Calculated properties

formula & space group & case & functional & remark & result \\
\hline
barium aluminum niobate & Fm-3m & biaxial ε$_∥$ = +1%, (111) plane & r2SCAN & doubtful: the result may have an error that comes from the set-up or the analysis & orientationally averaged effective hole mass (harmonic average) 1.320 mₑ \\
Ta$_2$CN & P3m1 & - & PBEsol & - & electronic DOS in a window of about ±0.2 eV centered on the Fermi energy 0.610 states/eV per atom; mean Fermi velocity ⟨v$_F$⟩ 3.605 10⁵ m/s \\